First-principles data

Task: estimate the HSE06-D3(BJ)//r2SCAN+rVV10 with a ωB97M-V cluster correction result for the reaction O-H* + Al(OiPr)3 → O-Al(OiPr)2* + iPrOH (first ligand exchange) on α-cristobalite SiO2(101) with 4.9 single silanols per nm² (1.63 nm² cell) (remark: r2SCAN+rVV10 missed its lab check on barriers).
Answer: activation barrier (from the adsorbed state) 0.35 eV, transition-state energy (relative to the separated reactants) -1.81 eV, reverse barrier (from the adsorbed products) 0.87 eV and overall barrier (largest rise from any state to a later one, desorption included) 0.92 eV

Q: What does r2SCAN+rVV10 give for the etch step (*Si)(*SiH)2Si• + NF3(g) → (*Si)(*SiH)2SiF + NF2(g) (the dangling bond taking F from NF3) on Si(110) surface with each topmost Si atom bonded to one H atom (1.25 nm² surface cell) (remark: this method missed its lab check on barriers; semilocal DFT tends to lower or remove radicals' barriers)?
A: The activation barrier (from the adsorbed state) is 0.11 eV, the transition-state energy (relative to the separated reactants) is -0.03 eV, the reverse barrier (from the adsorbed products) is 3.34 eV and the overall barrier (largest rise from any state to a later one, desorption included) is 0.14 eV.

Task: estimate the RPBE//r2SCAN+rVV10 result for the etch step (*Ge)2(*GeH)Ge(OH) + HF(g) → (*Ge)2GeF(OH) + *GeH2 (HF breaking the Ge-Ge dimer bond) on Ge(100)-(2×1) fully covered by OH–Ge–Ge–H dimers, all oriented the same way within the row (at the Ge coordinated before reaction to one O (1.80 Å) and three Ge (2.44, 2.45, 2.51 Å), the 2.51 Å bond breaking, 1.28 nm² cell) (remark: r2SCAN+rVV10 missed its lab check on barriers).
Answer: activation barrier (from the adsorbed state) 1.69 eV, transition-state energy (relative to the separated reactants) 1.20 eV and reverse barrier 1.25 eV

Q: What does HSE06-D3(BJ)//r2SCAN+rVV10 give for the reaction O-H* + Sb(OEt)3 → O-Sb(OEt)2* + EtOH (first ligand exchange) on hydroxylated m-HfO2(-111) with 2.3 terminal and 2.3 bridging OH groups per nm² (1.31 nm² surface cell) (remark: r2SCAN+rVV10 missed its lab check on barriers; crowded by its periodic images; other bonds change too; the saddle may be that of another motion)?
A: The activation barrier (from the adsorbed state) is 0.56 eV, the transition-state energy (relative to the separated reactants) is -2.06 eV and the reverse barrier (from the adsorbed products) is 0.34 eV.

Q: What does r2SCAN+rVV10 give for the reaction Hf-O + H2S → Hf-SH + H-O of one molecule with one Hf-O bond in non-crystalline HfSiO4 (site selected for a low-lying product state, Hf–O distance 1.97 Å, first shell of 6 O for the attacked Hf and 2 Hf for the leaving O, Hf–O–Hf = 107°) (remark: barely checked against measurements; a learned potential made the glass; other bonds change too; probably about 0.2 eV too low, to judge by coupled cluster on molecules; the search is unsure in glasses with a metal; includes the molecule's move from another atom, where it may react more easily; the attacked bond doesn't fully break)?
A: The activation barrier (from the molecule's lowest state beside the bond) is 0.91 eV.

Q: What does ωB97M-V//r2SCAN+rVV10 give for the reaction O-H* + AlCl3 → O-AlCl2* + HCl (first ligand exchange) on OH-covered a-Ta2O5 with 4.7 OH nm⁻² (1.27 nm² surface cell) (remark: r2SCAN+rVV10 missed its lab check on barriers; a higher saddle may lie on the way; one patch of a glass that a learned potential made; other bonds change too)?
A: The activation barrier (from the adsorbed state) is 1.18 eV.

Q: What does ωB97M-V//r2SCAN+rVV10 give for the ligand transfer F* + AlH(CH3)2 → H* + AlF(CH3)2, which hands H to a top Al atom (originally bonded to 4 F and 2 O) on non-crystalline AlOF (1.39 nm² surface cell) (remark: r2SCAN+rVV10 missed its lab check on barriers; a higher saddle may lie on the way; a lower path may exist; one site of one small amorphous model; the barrier may be largely the molecule's release from another site; the saddle may be that of another motion; the starting site has a lower form)?
A: The activation barrier (from the adsorbed state) is 1.60 eV, the transition-state energy (relative to the separated reactants) is -0.31 eV and the reverse barrier (from the adsorbed products) is 1.30 eV.

Q: What does rev-vdW-DF2//r2SCAN+rVV10 give for the etch step CF4(g) → CF3 (on 3 Ta) + F (on 3 Ta) (CF4 breaking its C-F bond) on bare θ-TaN(0001), Ta-terminated (0.89 nm² surface cell) (remark: not checked against measurements; a structure isn't fully relaxed; its electronic state is in doubt; the surface is metastable, as it has a lower form)?
A: The activation barrier (from the adsorbed state) is 1.00 eV, the transition-state energy (relative to the separated reactants) is 0.88 eV, the reverse barrier is 3.74 eV and the overall barrier (largest rise from any state to a later one) is 1.00 eV.

Task: estimate the ωB97M-V//r2SCAN+rVV10 result for the reaction S-H* + InMe3 → S-InMe2* + CH4 (first ligand exchange) on zinc-blende ZnS(110), with one H2S for each top Zn, a third of them split into SH and H (1.22 nm² surface cell) (remark: r2SCAN+rVV10 missed its lab check on barriers).
Answer: activation barrier (from the adsorbed state) 0.46 eV, transition-state energy (relative to the separated reactants) -0.50 eV, reverse barrier (from the adsorbed products) 2.37 eV and overall barrier (largest rise from any state to a later one, desorption included) 0.46 eV

Q: What does rev-vdW-DF2//r2SCAN+rVV10 give for the etch step (*N)2SiF2 + HF(g) → (*N)SiF3 + *NH (HF breaking the Si-N back bond; once the site has reacted with 1 HF) on β-Si3N4(10-10) with 4.5 NH2 and 4.5 NH per nm² (1.32 nm² cell) (remark: r2SCAN+rVV10 missed its lab check on barriers)?
A: The activation barrier (from the adsorbed state) is 1.77 eV, the transition-state energy (relative to the separated reactants) is 0.88 eV and the reverse barrier is 1.80 eV.

Q: What does RPBE//r2SCAN+rVV10 give for the reaction N-H* + AlMe2(OiPr) → N-AlMe(OiPr)* + CH4 (first ligand exchange) on TiN(111) capped by a complete NH layer occupying the next N layer's sites (0.93 nm² surface cell) (remark: r2SCAN+rVV10 missed its lab check on barriers)?
A: The activation barrier (from the adsorbed state) is 0.85 eV, the transition-state energy (relative to the separated reactants) is 1.04 eV, the reverse barrier (from the adsorbed products) is 2.13 eV and the overall barrier (largest rise from any state to a later one, desorption included) is 1.04 eV.

Task: estimate the RPBE//r2SCAN+rVV10 result for the reaction O-H* + SiMeCl3 → O-SiMeCl2* + HCl (first ligand exchange) on α-Al2O3(0001) hydroxylated to 15.3 bridging OH/nm² (1.37 nm² supercell) (remark: r2SCAN+rVV10 missed its lab check on barriers).
Answer: activation barrier (largest rise from a minimum to a saddle) 1.50 eV, transition-state energy (relative to the separated reactants) 1.67 eV and overall barrier (largest rise from any state to a later one, desorption included) 1.67 eV

Task: estimate the r2SCAN+rVV10 result for the reaction CCTBA → CO* + C11H10Co2O5* (dissociative adsorption) on Ta(110) surface, no adsorbates or surface termination groups (1.23 nm² surface cell) (remark: this method missed its lab check on barriers).
Answer: activation barrier (from the adsorbed state) 0.22 eV, transition-state energy (relative to the separated reactants) -10.12 eV and reverse barrier 0.23 eV

Task: estimate the HSE06-D3(BJ)//r2SCAN+rVV10 result for the reaction OH* + MeOH → OMe* + H2O (surface group's replacement) on amorphous InGaZnO4 with 6.9 OH per nm² (1.16 nm² cell) (remark: not checked against measurements; one patch of a glass that a learned potential made; the barrier may be largely the molecule's release from another site).
Answer: activation barrier (from the adsorbed state) 0.77 eV, transition-state energy (relative to the separated reactants) -0.12 eV, reverse barrier (from the adsorbed products) 0.47 eV and overall barrier (largest rise from any state to a later one, desorption included) 0.92 eV

Task: estimate the RPBE//r2SCAN+rVV10 result for the reaction H2O(g) → OH* + H* (dissociative adsorption; OH goes to the Sn atom and H to the Ge atom) at neighbouring atoms of two dimers in one row (bare Ge and bare Sn) on clean Ge(001)-2×1 (2.56 nm² cell) (remark: r2SCAN+rVV10 missed its lab check on barriers).
Answer: activation barrier (from the adsorbed state) 0.95 eV, transition-state energy (relative to the separated reactants) 0.74 eV and reverse barrier 0.89 eV

Q: What does r2SCAN on r2SCAN+rVV10 geometries give for the reaction Se-Se + H2O → Se-OH + H-Se of one molecule with one Se-Se bond in amorphous As2Se3 (at the bond with the lowest transition state found) (remark: barely checked against measurements; a learned potential made the glass; probably about 0.2 eV too low, to judge by coupled cluster on molecules)?
A: The activation barrier (from the molecule's lowest state beside the bond) is 1.37 eV.

Task: estimate the HSE06-D3(BJ)//r2SCAN+rVV10 result for the ligand transfer F* + Al(CH3)3 → CH3* + AlF(CH3)2, which hands CH3 to a top La atom (originally bonded to 9 F; already with 2 CH3 in place of as many F) on LaF3(0001) slab (1.33 nm² surface cell) (remark: r2SCAN+rVV10 missed its lab check on barriers; a higher saddle may lie on the way; the barrier may be largely the molecule's release from another site).
Answer: activation barrier (from the adsorbed state) 1.78 eV, transition-state energy (relative to the separated reactants) 0.14 eV and reverse barrier (from the adsorbed products) 0.52 eV

Task: estimate the ωB97M-V//r2SCAN+rVV10 result for the ligand transfer F* + AlCl2(CH3) → Cl* + AlFCl(CH3), which hands Cl to a top Zr atom (originally bonded to 5 F and 3 O) on fluorine-terminated m-ZrO2(-111) with a F surface density of 18.0 nm⁻² (1.33 nm² surface cell) (remark: r2SCAN+rVV10 missed its lab check on barriers; a higher saddle may lie on the way; the barrier may be largely the molecule's release from another site; the starting site has a lower form; the surface is metastable, as it has a lower form).
Answer: activation barrier (from the adsorbed state) 0.54 eV, transition-state energy (relative to the separated reactants) -0.91 eV and reverse barrier (from the adsorbed products) 0.55 eV

Q: What does r2SCAN+rVV10 give for the reaction Zn-O + H2 → Zn-H + H-O of one molecule with one Zn-O bond in non-crystalline ZnSnO3 (for one 2.07 Å Zn–O bond chosen for a low-energy transition state, attacked Zn bonded to 4 O, leaving O bonded to 3 Zn and 1 Sn at 97°, 111° and 125° to that bond) (remark: barely checked against measurements; a learned potential made the glass; other bonds change too; probably about 0.2 eV too low, to judge by coupled cluster on molecules; the search is unsure in glasses with a metal; reducing the cations instead may be far more favourable)?
A: The activation barrier (from the molecule's lowest state beside the bond) is 0.34 eV.

Q: What does r2SCAN+rVV10 give for the etch step *Ti + *OH + HCl(g) → *Ti-Cl + H2O(g) (HCl turning OH into H2O; once the site has reacted with 1 HCl) on adsorbate-free anatase TiO2(001) (1.28 nm² surface cell) (remark: not checked against measurements; a higher saddle may lie on the way; a lower path may exist; a spin crossing wasn't calculated; the path doesn't form the gaseous product; the saddle covers only a later part of the step; the surface is metastable, as it has a lower form)?
A: The activation barrier (from the adsorbed state) is 0.13 eV and the transition-state energy (relative to the separated reactants) is -0.25 eV.

Task: estimate the ωB97M-V//r2SCAN+rVV10 result for the ligand transfer F* + SiHCl(CH3)2 → Cl* + SiHF(CH3)2, which hands Cl to a top Ga atom (originally bonded to 6 F) on GaF3(01-12) at its sixfold site (2.01 nm² cell) (remark: r2SCAN+rVV10 missed its lab check on barriers; a lower path may exist).
Answer: activation barrier (from the adsorbed state) 0.84 eV, transition-state energy (relative to the separated reactants) -0.27 eV and reverse barrier (from the adsorbed products) 1.70 eV

Task: estimate the rev-vdW-DF2//r2SCAN+rVV10 result for the ligand transfer F* + TiCl4 → Cl* + TiFCl3, which hands Cl to the added Al atom (originally bonded to 5 F; already with 2 Cl in place of as many F) on α-AlF3(01-12) carrying one AlF3 adspecies (1.92 nm² surface cell) (remark: r2SCAN+rVV10 missed its lab check on barriers; a higher saddle may lie on the way; a lower path may exist; other bonds change too; the barrier may be largely the molecule's release from another site).
Answer: activation barrier (from the adsorbed state) 0.71 eV, transition-state energy (relative to the separated reactants) -0.58 eV and reverse barrier (from the adsorbed products) 0.38 eV

Q: What does HSE06-D3(BJ)//r2SCAN+rVV10 give for the reaction OH* + tBuOH → OtBu* + H2O (surface group's replacement) on hydroxylated bixbyite In2O3(111) surface with a bridging OH density of 3.4 nm⁻² (1.78 nm² surface cell) (remark: not checked against measurements; the barrier may be largely the molecule's release from another site; the product isn't quite the equation's)?
A: The activation barrier (from the adsorbed state) is 0.28 eV, the transition-state energy (relative to the separated reactants) is -1.06 eV, the reverse barrier (from the adsorbed products) is 0.00 eV and the overall barrier (largest rise from any state to a later one, desorption included) is 0.94 eV.

Task: estimate the HSE06-D3(BJ)//r2SCAN+rVV10 with a CCSD(T) cluster correction result for the etch step (*C)3Si• + NF3(g) → (*C)3SiF + NF2(g) (the dangling bond taking F from NF3) on 4H-SiC(0001):H (1 H per top Si) (0.98 nm² surface cell) (remark: this method missed its lab check on barriers; on the hexagonally stacked one of this polytype's two terraces; semilocal DFT tends to lower or remove radicals' barriers).
Answer: activation barrier (from the adsorbed state) 0.31 eV, transition-state energy (relative to the separated reactants) 0.19 eV, reverse barrier (from an intermediate) 4.58 eV and overall barrier (largest rise from any state to a later one, desorption included) 0.31 eV

Task: estimate the RPBE//r2SCAN+rVV10 result for the reaction Cl* + H* → HCl(g) (recombinative desorption) at two bonded surface atoms (In-Cl and P-H) on otherwise clean InP(111)A-2×2 (1.80 nm² cell) (remark: r2SCAN+rVV10 missed its lab check on barriers).
Answer: activation barrier 1.16 eV, reverse barrier (from the adsorbed products) 0.19 eV and overall barrier (largest rise from any state to a later one, desorption included) 1.16 eV

Q: What does RPBE//r2SCAN+rVV10 give for the etch step *RuF + *F → RuF2(g) (the Ru is an adatom, and takes F from the terrace) on (110) RuAl with 1.0 F nm⁻² on its terrace (1.00 nm² surface cell) (remark: not checked against measurements; its electronic state is in doubt; r2SCAN+rVV10's magnetism here may be an artefact)?
A: The activation barrier is 0.74 eV.

Task: estimate the HSE06-D3(BJ)//r2SCAN+rVV10 with a ωB97M-V cluster correction result for the reaction GeH3SiH3(g) + H* → GeH3* + SiH4(g) (exchange with a surface group; the molecule's Ge atom gives one of its own H atoms to the leaving group, and takes the surface's) at a surface Ge atom next to Si on hydrogen-terminated Si(001)-2×1 surface (2.36 nm² supercell) (remark: not checked against measurements).
Answer: activation barrier (from the adsorbed state) 1.62 eV, transition-state energy (relative to the separated reactants) 1.12 eV, reverse barrier (from the adsorbed products) 1.92 eV and overall barrier (largest rise from any state to a later one, desorption included) 1.62 eV

Task: estimate the HSE06-D3(BJ)//r2SCAN+rVV10 result for the ligand transfer F* + Si(CH3)3(NMe2) → NMe2* + SiF(CH3)3, which hands NMe2 to the added Zr atom (originally bonded to 6 F) on β-ZrF4(100) with one added ZrF4 unit (1.54 nm² cell) (remark: r2SCAN+rVV10 missed its lab check on barriers; a lower path may exist).
Answer: activation barrier (from the adsorbed state) 1.15 eV, transition-state energy (relative to the separated reactants) -0.17 eV, reverse barrier (from the adsorbed products) 0.99 eV and overall barrier (largest rise from any state to a later one, desorption included) 1.15 eV

Task: estimate the HSE06-D3(BJ)//r2SCAN+rVV10 result for the reaction H(g) + H* → H2(g) (abstraction by a radical) at a surface C atom on H-covered (110) surface of diamond (1.07 nm² surface cell) (remark: r2SCAN+rVV10 missed its lab check on barriers).
Answer: activation barrier (from the adsorbed state) 0.07 eV, transition-state energy (relative to the separated reactants) 0.09 eV, reverse barrier (from the adsorbed products) 0.44 eV and overall barrier (largest rise from any state to a later one, desorption included) 0.09 eV

Task: estimate the HSE06-D3(BJ)//r2SCAN+rVV10 result for the etch step CH3F(g) → CH3 (on 1 As) + F (on 1 Ga) (CH3F breaking its C-F bond) on bare In0.5Ga0.5As(110) (1.46 nm² cell) (remark: not checked against measurements; the alloy is an ordered stand-in).
Answer: activation barrier (from the adsorbed state) 0.82 eV, transition-state energy (relative to the separated reactants) 0.40 eV and reverse barrier 1.87 eV

Task: estimate the r2SCAN+rVV10 result for the etch step CHF3(g) → CHF (on 1 Ni) + 2 F (each on 1 Al) (CHF3 breaking its C-F bond) on clean NiAl(110) (0.92 nm² surface cell) (remark: not checked against measurements; its electronic state is in doubt).
Answer: activation barrier (from the adsorbed state) 1.03 eV, transition-state energy (relative to the separated reactants) 0.84 eV, reverse barrier 2.30 eV and overall barrier (largest rise from any state to a later one) 1.03 eV

Q: What does rev-vdW-DF2//r2SCAN+rVV10 give for the reaction Ga(CH3)3(g) + NH2* → NH(Ga(CH3)2)* + CH4(g) (exchange with a surface group; the two bonds swap partners) at a surface Al atom on otherwise adsorbate-free AlN(10-10) surface (co-adsorbed H on an adjacent N, slab supercell with 1.23 nm² surface area per side) (remark: not checked against measurements; other bonds change too; the reference surface relaxed to a lower form; the surface rearranged as it relaxed)?
A: The activation barrier (from an intermediate) is 1.73 eV, the transition-state energy (relative to the separated reactants) is -0.98 eV and the reverse barrier (from an intermediate) is 1.64 eV.